DFT results

rev-vdW-DF2 predicts that the band of the Si-H stretch of SiH2 bonded to two Si (4 modes per cell) at the reacting site before the step H* + H* → H2(g) (with both atoms from the first of two neighbouring top atoms that aren't dimerised (SiH-H and SiH-H); each site atom also has an outer H) on H-terminated Si(001)-(2×1) (cell area 2.4 nm²) (remark: not checked against measurements) has an infrared intensity (per cell, field normal to the surface) of 24 km/mol.
r2SCAN+rVV10 gives the band of the bend of OH bonded to Si (mixed with the Si-O stretch of OH bonded to Si; motion of the slab's own bonds; the 2nd highest in wavenumber of 4 such; one mode per cell) at the reacting site before the step O-H* + SiMe3(NMe2) → O-SiMe2(NMe2)* + CH4 on a-SiO$_2$ (4.1 OH/nm²) (cell area 1.5 nm²) (remark: not checked against measurements; one small patch, and a learned potential made the glass) an infrared intensity (per cell, field normal to the surface) of 1.9 km/mol.